r2SCAN+rVV10 predicts that the reaction Si-N + H2 → Si-H + H-N of one molecule with one Si-N bond in glassy Hf$_2$Si$_2$O$_5$N$_2$ (at one 1.74 Å bond picked as typical, with the attacked Si bonded to 1 O and 3 N, and the leaving N to 2 Si and 1 Hf at angles of 91° and 138° to the bond, with the molecule beside it, before it reacts) (remark: a learned potential made the glass) has a Bader effective charge of the Si being attacked of 3.12 e, a QTAIM charge of the leaving N atom of -2.10 e, a Bader charge of the molecule's attacking hydrogen of 0.07 e and a Bader effective charge of the H atom that undergoes transfer of -0.08 e.